Simulation summary

Ta3MoCo2 [Fmm2] by HSE06 → theoretical bandgap 0.0 eV
YScIn2N4 [R-3m], +1.6% uniaxial strain along [0001] by PBEsol on HSE06 bands + spin-orbit coupling → isotropic average of the electron mobility at room temperature 177.6 cm²/Vs, electron mobility μ<sub>e</sub> in the loading direction at room temperature 189.3 cm²/Vs, average μ<sub>e</sub> perpendicular to the stress direction at room temperature 171.7 cm²/Vs
GaAl<sub>2</sub>As<sub>2</sub>Sb [Cm, No. 8] by PBEsol (remark: doubtful) → ⟨ε<sub>∞</sub>⟩ 12.03, directionally averaged lattice thermal conductivity κ<sub>L</sub> at room temperature 25.59 W/m-K, mean phonon thermal conductivity κ<sub>ph</sub> at room temperature, excluding phonon-isotope scattering 25.97 W/m-K, long-wavelength index of refraction (isotropic average) 3.468
MgHg<sub>2</sub>Cl<sub>6</sub> [C2/m, No. 12] by rVV10 (remark: doubtful) → orientationally averaged effective hole mass (harmonic average) 2.947 m_0
BaAgAl<sub>2</sub>Si [Imm2, No. 44] by PET-MAD-S 1.6 (machine-learned potential) (remark: without LO-TO splitting) → highest-frequency Γ mode without LO–TO splitting 313 cm⁻¹
BSeF [Amm2, No. 38] by HSE06+D3 → theoretical minimum direct energy gap 3.518 eV
Li2LaO6I [R-3], at 8 GPa by revTPSS → atomic volume 12 A^3/atom
GeSbO<sub>2</sub>I [I4mm, No. 107] by revTPSS → atomic volume 19 A^3/atom
DyMn<sub>2</sub>Si<sub>2</sub> [I4/mmm, No. 139] by PBEsol+SOC → net magnetic moment μ 1.6 μB per atom; vs expt.: saturation moment per atom = 1.31 μB (ThCr2Si2 type, powder, 4.2 K, at 20 kOe, Faraday method)
PdTe2 [P-3m1], +2% uniaxial strain along [11-20] by PBEsol → frequency of the lowest Γ-point optical mode (negative values denote imaginary frequencies) 73.23 cm⁻¹
ScNi<sub>2</sub>Si<sub>2</sub> [I4/mmm, No. 139] by PBEsol → bulk modulus 156 GPa
tetragonal Cs4OBrI [I4mm, no. 107] by optB88-vdW → formation energy per atom -1.9 eV atom⁻¹
Pb2Ge2SeSTe2 [Pm] by HSE06 (remark: doubtful: the cells may differ in a second way, such as a distortion that only some of them made, so their differences needn't come from the stated change) → mean nearest-neighbor separation 2.727 Å
YScO<sub>2</sub> [R-3m, No. 166], 12 GPa by r2SCAN → atomic volume 15 A^3/atom
TaNbCSe2 [C2/m] by LDA → atomic volume 17 A^3/atom
ordered Mg<sub>0.5</sub>Zn<sub>0.5</sub>O [P-4m2, No. 115] by rigid-ion Morse (force field) → atomic volume 12 A^3/atom